First-principles data

Crystal, Symmetry, Method, Result
Mg₂RuY₃, "Cmmm, #65", r2SCAN, worst-axis ρ_0λ 36.6 ×10⁻¹⁶ Ω m²
GaSi₂₃, "Pm3̄n, #223", r2SCAN, plasma energy ħω_p 1.63 eV; rms Fermi velocity ⟨v_F²⟩^(1/2) 3.53 ×10⁵ m/s; bulk resistivity × electron mean free path 66.4 ×10⁻¹⁶ Ω m²
Ba₃CaO₉TiW, "P6₃mc, #186", r2SCAN, "n(O 2p) per atom summed over filled states 5.1; oxygen 2p band centre (filled states only, valence band top at zero) -1.90 eV"
Cl₂SeTl₄, "I4̄2d, #122", r2SCAN+rVV10, computed minimum direct energy gap 1.54 eV; computed band gap including spin-orbit coupling 1.16 eV
AuBS₂, "C2/c, #15", r2SCAN+rVV10 shifted to the HSE06 gap, zero-frequency electronic refractive index 2.42; optical permittivity ε_opt 5.88; index of refraction at 589 nm 2.59; long-wavelength Δn 0.391; optical birefringence at 589 nm 0.440; photon energy hν at the 1 per micron onset of direct absorption 2.63 eV
Bi₄O₁₁Ta₂, "P1̄, #2", r2SCAN, band gap E_g neglecting spin-orbit coupling (r2SCAN) 3.29 eV
Pr₂O₂Se (praseodymium oxyselenide), "P3̄m1, #164", r2SCAN, effective mass of holes in the a–b plane 0.66 m₀; m_h* (∥ c) 3.0 m₀
C15H13N5O2, Pc, r2SCAN, band gap E_g neglecting spin-orbit coupling (r2SCAN) 2.76 eV
ordered RhSb₀.₅As₀.₅, "P2₁/m, #11", r2SCAN, plasma energy ħω_p 3.12 eV; rms Fermi velocity ⟨v_F²⟩^(1/2) 3.72 ×10⁵ m/s; bulk resistivity × electron mean free path 21.2 ×10⁻¹⁶ Ω m²; smallest intraband plasma frequency 2.66 eV; maximum plasma energy ħω_p 3.55 eV; ρλ along the most favorable axis 16.6 ×10⁻¹⁶ Ω m²
AuLa₂Pt, "P2₁/m, #11", r2SCAN, B_0 78 GPa
BaBi₄Mg₅, "P3̄m1, #164", r2SCAN+rVV10, electron effective mass m* 0.31 m₀
MnScTe₃Tl, "Cmcm, #63", r2SCAN+rVV10, principal component of the electric field gradient at the thallium site 2.71 ×10²¹ V/m²; (V_xx − V_yy)/V_zz at the Tl site 0.86; principal component of the electric field gradient at the manganese site -2.01 ×10²¹ V/m²; (V_xx − V_yy)/V_zz at the Mn site 0.46; size of the Mn NMR quadrupolar coupling C_Q 16.0 MHz; highest-frequency Mn NQR line 4.63 MHz
Ge₁₃Rh₄Sm₃, "Pm3̄n, #223", r2SCAN, density of states at the Fermi level 0.27 per eV per atom
FeGeMnV, "F4̄3m, #216", r2SCAN, plasma energy ħω_p 0.87 eV; rms Fermi velocity ⟨v_F²⟩^(1/2) 2.21 ×10⁵ m/s; bulk resistivity × electron mean free path 148 ×10⁻¹⁶ Ω m²
In6SnBi2, C2/m, r2SCAN+rVV10, formation energy per atom 0.03 eV per atom
InTiF4, C2/c, r2SCAN+U, "n(F 2p) per atom summed over filled states 5.6; fluorine 2p band centre (filled states only, valence band top at zero) -5.96 eV"
Fe₂P₂Sr, "I4/mmm, #139", r2SCAN, Sr 4d PDOS at E_F (states/eV/Sr atom) 0.097; Fe 3d PDOS at E_F (states/eV/Fe atom) 0.23; P 3p PDOS at E_F (states/eV/P atom) 0.030
Ba₂O₆SrTe, "R3̄, #148", r2SCAN, size of the Sr NMR quadrupolar coupling C_Q 12.5 MHz; highest-frequency Sr NQR line 2.08 MHz; principal component of the electric field gradient at the tellurium site 0.097 ×10²¹ V/m²; (V_xx − V_yy)/V_zz at the Te site 0.00; principal component of the electric field gradient at the oxygen site 9.45 ×10²¹ V/m²; (V_xx − V_yy)/V_zz at the O site 0.09
Cl₆NpPbTl, "P3̄1c, #163", r2SCAN+rVV10, neptunium site moment 3.69 μ_B
Mg₂Tl, "P6̄2m, #189", r2SCAN, Re ε_r at 633 nm wavelength -24; imaginary part of the dielectric function at 633 nm 40
S₄TiV₂, "C2/m, #12", r2SCAN, avg. Bader charge (Ti) 1.74 e; avg. Bader charge (V) 1.39 e; avg. Bader charge (S) -1.13 e
RhTa₅W₄, "P4/mmm, #123", r2SCAN, shear modulus of elasticity 80.9 GPa; tensile modulus 220 GPa; ν 0.36; mass density 17.4 g/cm³; hydrostatic bulk modulus 258 GPa; universal anisotropy 0.22
B₂Gd₃Ni₇, "P6₃/mmc, #194", r2SCAN, formation energy per atom -0.44 eV per atom
BCaO₄Sc, "P2₁/m, #11", r2SCAN+SOC, valence-band spin-splitting energy 0.00 meV; spin-splitting coefficient α_VB 0.00 eV Å; CB spin splitting 0.00 meV; coefficient α of the linear-in-k spin splitting in the conduction band 0.00 eV Å
C2H8BiGeNS4, P21, r2SCAN+rVV10, electron effective mass parallel to the layers 0.90 m₀; m_e* (DOS) 2.1 m₀; effective conduction band density of states (300 K) 7.5e+19 per cm³; energy offset of the second conduction band from the first 0.67 eV; m_h 2.3 m₀; effective hole mass in the layer plane 1.6 m₀
Cu4Ge3SiO12, Pmm2, r2SCAN+rVV10, energy above the hull (EAH) 64 meV/atom; E_coh 4.96 eV per atom; mass density 4.96 g/cm³
BaHf(PO4)2, C2/m, HSE06, computed minimum direct energy gap 6.91 eV; computed band gap including spin-orbit coupling 6.81 eV; computed lowest direct energy gap with spin–orbit effects 6.90 eV
Ca₄N₄Si, "P2₁/c, #14", r2SCAN, elastic tensor component C11 177 GPa; elastic tensor component C12 64.3 GPa; elastic tensor component C13 67.8 GPa; elastic tensor component C22 186 GPa; elastic tensor component C23 29.8 GPa; elastic tensor component C33 157 GPa
Ge₂LaMgZn, "I4̄m2, #119", r2SCAN, reflectance dip wavelength 440 nm; reflectance at the dip minimum 49 %
CuPdScY, "Amm2, #38", r2SCAN, absorption cross section per unit volume of a small sphere in water from 400 to 700 nm 26 μm²/μm³; absorption cross section per unit volume of a small sphere in water from 700 to 1350 nm 6.0 μm²/μm³
CH₅N₃, "P2₁2₁2₁, #19", r2SCAN+rVV10, energy above the hull (EAH) 85 meV/atom; E_coh 3.96 eV per atom; mass density 1.34 g/cm³
LaCuSnS3, P21/m, r2SCAN, elastic tensor component C44 37.5 GPa; elastic tensor component C55 10.0 GPa; elastic tensor component C66 25.5 GPa; elastic tensor component C15 -3.6 GPa; elastic tensor component C25 -3.0 GPa; elastic tensor component C35 1.5 GPa